Calculated properties

Crystal & Space group & Case & Method & Result & observed \\
\hline
Au$_2$AgAl & P4/mmm, #123 & - & r2SCAN meta-GGA & unit-cell parameter a 3.100 Å; lattice parameter c 6.942 Å; volumetric mass density 13.16 g/cm^3; average nearest-neighbor distance 2.739 Å & - \\
B$_2$NP & P$\bar{4}$m2, #115 & - & HSE06 hybrid DFT & unit-cell parameter a 2.885 Å; lattice parameter c 4.126 Å; volumetric mass density 3.222 g/cm^3; average nearest-neighbor distance 1.727 Å; shortest P–neighbor distance in the first coordination shell 1.883 Å; maximum first-shell bond length around phosphorus 1.883 Å & - \\
NiAs-type niobium(II) sulfide & - & -1% uniaxial strain parallel to [1$\bar{1}$00] & r2SCAN meta-GGA & unit-cell parameter a 3.277 Å; lattice parameter c 6.644 Å; volumetric mass density 6.671 g/cm^3; average nearest-neighbor distance 2.521 Å; shortest S–neighbor distance in the first coordination shell 2.521 Å; maximum first-shell bond length around sulfur 2.523 Å & unstrained NbS (NiAs type, P63/mmc): a = 3.33, c = 6.39 Å \\
Hg$_4$Se$_3$Te & R3m, #160 & biaxially strained by +2.4% in the (11$\bar{2}$0) plane & r2SCAN meta-GGA & unit-cell parameter a 4.498 Å; lattice parameter c 44.57 Å; volumetric mass density 7.631 g/cm^3; average nearest-neighbor distance 2.716 Å; shortest Te–neighbor distance in the first coordination shell 2.816 Å; maximum first-shell bond length around tellurium 2.873 Å & - \\
Au$_2$Cu$_3$ & R$\bar{3}$m, #166 & - & r2SCAN meta-GGA & unit-cell parameter a 4.887 Å; lattice parameter c 10.79 Å; volumetric mass density 13.05 g/cm^3; average nearest-neighbor distance 2.521 Å & - \\
Al4NAs3 & Amm2 & +0.5% biaxial strain in the (001) plane & r2SCAN meta-GGA & unit-cell parameter a 3.802 Å; cell parameter along the b axis 7.642 Å; lattice parameter c 10.60 Å; volumetric mass density 3.737 g/cm^3; average nearest-neighbor distance 2.191 Å; shortest N–neighbor distance in the first coordination shell 1.973 Å & - \\
Ca$_3$Mg & Pm$\bar{3}$m, #221 & - & DFT (PBEsol) & unit-cell parameter a 5.205 Å; volumetric mass density 1.702 g/cm^3; average nearest-neighbor distance 3.681 Å & - \\
cubic indium sesquioxide & - & - & r2SCAN meta-GGA & unit-cell parameter a 10.16 Å; volumetric mass density 7.037 g/cm^3; average nearest-neighbor distance 2.140 Å; shortest O–neighbor distance in the first coordination shell 2.136 Å; maximum first-shell bond length around oxygen 2.228 Å & a = 10.117 Å (cubic bixbyite, single crystal, flux-grown), density 7.179 g/cm³ (D5_3) \\
Y2AgCu3 & P4mm & - & r2SCAN meta-GGA & unit-cell parameter a 3.514 Å; lattice parameter c 8.951 Å; volumetric mass density 7.157 g/cm^3; average nearest-neighbor distance 2.791 Å & - \\
B2PAs & P-4m2 & at 16 GPa & r2SCAN meta-GGA & unit-cell parameter a 3.199 Å; lattice parameter c 4.529 Å; volumetric mass density 4.569 g/cm^3; average nearest-neighbor distance 1.943 Å; shortest As–neighbor distance in the first coordination shell 1.996 Å; maximum first-shell bond length around arsenic 1.996 Å & - \\
In$_2$STe$_2$ & Cm, #8 & - & r2SCAN meta-GGA & unit-cell parameter a 7.484 Å; cell parameter along the b axis 12.79 Å; lattice parameter c 4.393 Å; volumetric mass density 5.042 g/cm^3; average nearest-neighbor distance 2.582 Å; average distance d$_{avg}$ from Te to the 3 nearest atoms 2.842 Å & - \\
La$_2$InSi$_2$ & Immm, #71 & - & r2SCAN meta-GGA & unit-cell parameter a 4.436 Å; cell parameter along the b axis 6.110 Å; lattice parameter c 9.351 Å; volumetric mass density 5.881 g/cm^3; average nearest-neighbor distance 2.806 Å & - \\
CdBiAs & P3m1, #156 & - & r2SCAN meta-GGA & unit-cell parameter a 4.099 Å; lattice parameter c 5.472 Å; volumetric mass density 8.264 g/cm^3; average nearest-neighbor distance 2.872 Å; average distance d$_{avg}$ from Cd to the 6 nearest atoms 3.039 Å & - \\
GaAl5PAs5 & P3m1 & +2.4% biaxial strain in the (0001) plane & r2SCAN meta-GGA & unit-cell parameter a 4.075 Å; lattice parameter c 19.46 Å; volumetric mass density 3.619 g/cm^3; average nearest-neighbor distance 2.456 Å; shortest P–neighbor distance in the first coordination shell 2.387 Å; maximum first-shell bond length around phosphorus 2.458 Å & - \\
Ba$_4$Pd$_4$Te$_3$Se & Imm2, #44 & biaxially strained by +2% in the (010) plane & r2SCAN meta-GGA & unit-cell parameter a 4.773 Å; cell parameter along the b axis 17.75 Å; lattice parameter c 8.271 Å; volumetric mass density 6.810 g/cm^3; average nearest-neighbor distance 2.978 Å; shortest Te–neighbor distance in the first coordination shell 2.757 Å & - \\
ZrGeO4 & Cmmm & -0.75% uniaxial strain along [100] & r2SCAN meta-GGA & unit-cell parameter a 6.479 Å; cell parameter along the b axis 6.679 Å; lattice parameter c 3.078 Å; volumetric mass density 5.681 g/cm^3; average nearest-neighbor distance 1.933 Å; shortest O–neighbor distance in the first coordination shell 1.868 Å & - \\